Calculated properties

Compound & System & Method & Remark & Result \\
\hline
OH-terminated amorphous HfO2 (6.7 OH nm⁻²) & Cl atom (bonded to Hf of the surface) of reacted SiCl4 (split into Cl3Si (on O) and Cl (on Hf)), coverage 0.84 per nm² & r2SCAN ΔSCF on r2SCAN+rVV10 geometries & not checked against measurements; one small patch, and a learned potential made the glass; other products may be lower & core-level Cl 2p3/2 binding-energy shift (relative to Cl bonded to Si in gaseous SiCl4) -4.51 eV; initial-state part of the Cl 2p3/2 shift (relative to Cl bonded to Si in gaseous SiCl4) -3.01 eV; final-state (screening) part of the Cl 2p3/2 shift (relative to Cl bonded to Si in gaseous SiCl4) -1.50 eV \\
bare a-InGaZnO4 & Cl atom (bonded to B, and to Zn of the surface) of intact adsorbed BCl3, coverage 0.86 per nm² & r2SCAN ΔSCF on r2SCAN+rVV10 geometries & not checked against measurements; one small patch, and a learned potential made the glass; partly dissociated, with a bond stretched by over 18%; at best metastable, as a reacted form is lower & core-level Cl 2p3/2 binding-energy shift (relative to Cl bonded to B in gaseous BCl3) -1.72 eV; initial-state part of the Cl 2p3/2 shift (relative to Cl bonded to B in gaseous BCl3) -0.02 eV; final-state (screening) part of the Cl 2p3/2 shift (relative to Cl bonded to B in gaseous BCl3) -1.70 eV \\
OH-terminated amorphous SiO2 (4.1 OH nm⁻²) & Cl atom (bonded to Nb; Cl-Nb 2.33 Å; one of 4 alike) of intact adsorbed NbCl5, coverage 0.69 per nm² & PBEsol ΔSCF on r2SCAN+rVV10 geometries & not checked against measurements; one small patch, and a learned potential made the glass; the surface is metastable, as it has a lower form & core-level Cl 2p3/2 binding-energy shift (relative to Cl bonded to Nb in gaseous NbCl5, 2.32 Å from its heavy neighbour) -1.00 eV \\
Mo(110) slab with a p(2×1) array of O adatoms in threefold-coordinated hollows (½ monolayer) & Cl atom (bonded to Ti; one of 2 alike) of intact adsorbed TiCl4, coverage 0.89 per nm² & RPBE ΔSCF on r2SCAN+rVV10 geometries & not checked against measurements; partly dissociated, with a bond stretched by over 18%; at best metastable, as a reacted form is lower & core-level Cl 2p3/2 binding-energy shift (relative to Cl bonded to Ti in gaseous TiCl4, after adding the adsorbate-free surface's work function) -3.04 eV \\
bare Ir(111) & Cl atom (in ClP; bonded to P) of reacted PCl3 (split into ClP (on Ir) and 2 × Cl (on Ir)), coverage 0.98 per nm² & r2SCAN ΔSCF on r2SCAN+rVV10 geometries & not checked against measurements; other products may be lower & core-level Cl 2p3/2 binding-energy shift (relative to Cl bonded to P in gaseous PCl3, after adding the adsorbate-free surface's work function) -1.98 eV; initial-state part of the Cl 2p3/2 shift (relative to Cl bonded to P in gaseous PCl3, after adding the adsorbate-free surface's work function) 0.74 eV; final-state (screening) part of the Cl 2p3/2 shift (relative to Cl bonded to P in gaseous PCl3, after adding the adsorbate-free surface's work function) -2.72 eV \\
Ru(0001) (clean surface) & Cl atom (in Cl2Si; bonded to Si, and to Ru of the surface) of reacted SiH2Cl2 (split into Cl2Si (on Ru) and 2 × H (on Ru)), coverage 0.99 per nm² & PBEsol ΔSCF on r2SCAN+rVV10 geometries & not checked against measurements; other products may be lower & core-level Cl 2p3/2 binding-energy shift (relative to Cl bonded to Si in gaseous SiH2Cl2, after adding the adsorbate-free surface's work function) -2.41 eV \\
Si(100)(2×1) with 0.5 ML NH2 and 0.5 ML H paired on each dimer, with NH2 confined to one side of the row & Cl atom (bonded to Si of the surface; accepting an H bond from N) of reacted SiH2Cl2 (split into ClH4NSi (with NH2 from the slab, with no bond to the surface) and Cl (on Si)), coverage 0.85 per nm² & PBEsol ΔSCF on r2SCAN+rVV10 geometries & not checked against measurements; other products may be lower & core-level Cl 2p3/2 binding-energy shift (relative to Cl bonded to Si in gaseous SiH2Cl2) -3.08 eV \\
bare RuAl(110) & Cl atom (bonded to Al and 2 Ru of the surface; one of 2 alike) of reacted SnCl4 (split into Cl2Sn (on Ru) and 2 × Cl (on Al and Ru)), coverage 1.00 per nm² & r2SCAN ΔSCF on r2SCAN+rVV10 geometries & not checked against measurements; other products may be lower & core-level Cl 2p3/2 binding-energy shift (relative to Cl bonded to Sn in gaseous SnCl4, after adding the adsorbate-free surface's work function) -2.68 eV; initial-state part of the Cl 2p3/2 shift (relative to Cl bonded to Sn in gaseous SnCl4, after adding the adsorbate-free surface's work function) 0.17 eV; final-state (screening) part of the Cl 2p3/2 shift (relative to Cl bonded to Sn in gaseous SnCl4, after adding the adsorbate-free surface's work function) -2.85 eV \\
β-Si3N4(0001) with 6.0 NH2 and 6.0 NH per nm² & Cl atom (in AlCl2H5HfN3; bonded to Al) of the adsorbed product of the step Hf-N-H* + AlCl3 → Hf-N-AlCl2* + HCl (earlier: HfCl4 binds at N-H and loses Cl as HCl, then NH3 replaces the grafted group's Cl with NH2, releasing HCl (three times)), coverage 0.67 per nm² & HSE06 ΔSCF on r2SCAN+rVV10 geometries & not checked against measurements; the product may have lower forms & core-level Cl 2p3/2 binding-energy shift (relative to Cl bonded to Al in gaseous AlCl3) -3.89 eV \\
OH-terminated amorphous Al2O3 (7.2 OH nm⁻²) & Cl atom (bonded to Mo; accepting 2 H bonds from O; one of 4 alike) of intact adsorbed MoOCl4, coverage 0.90 per nm² & HSE06 ΔSCF on r2SCAN+rVV10 geometries & not checked against measurements; one small patch, and a learned potential made the glass; the surface is metastable, as it has a lower form; less sure, as electrons probably drifted into a level that the hole pulls down & core-level Cl 2p3/2 binding-energy shift (relative to Cl bonded to Mo in gaseous MoOCl4) -1.58 eV \\
O-terminated TiN(111) (1 ML of O on the sites of the next N layer, with H on one third of the O atoms) & Cl atom (bonded to Mo, and to Ti of the surface; Cl-Mo 2.37 Å, Cl-surface Ti 2.55 Å) of intact adsorbed MoOCl4, coverage 1.08 per nm² & r2SCAN ΔSCF on r2SCAN+rVV10 geometries & not checked against measurements; an idealized termination; a bond of the surface opens & core-level Cl 2p3/2 binding-energy shift (relative to Cl bonded to Mo in gaseous MoOCl4, after adding the adsorbate-free surface's work function) -3.37 eV; initial-state part of the Cl 2p3/2 shift (relative to Cl bonded to Mo in gaseous MoOCl4, after adding the adsorbate-free surface's work function) -1.74 eV; final-state (screening) part of the Cl 2p3/2 shift (relative to Cl bonded to Mo in gaseous MoOCl4, after adding the adsorbate-free surface's work function) -1.63 eV \\
bare m-ZrO2(-111) surface & Cl atom (bonded to Mo, and to Zr of the surface; one of 2 alike) of intact adsorbed MoO2Cl2, coverage 0.75 per nm² & r2SCAN ΔSCF on r2SCAN+rVV10 geometries & not checked against measurements; at best metastable, as a reacted form is lower & core-level Cl 2p3/2 binding-energy shift (relative to Cl bonded to Mo in gaseous MoO2Cl2) -2.95 eV; initial-state part of the Cl 2p3/2 shift (relative to Cl bonded to Mo in gaseous MoO2Cl2) -1.57 eV; final-state (screening) part of the Cl 2p3/2 shift (relative to Cl bonded to Mo in gaseous MoO2Cl2) -1.38 eV \\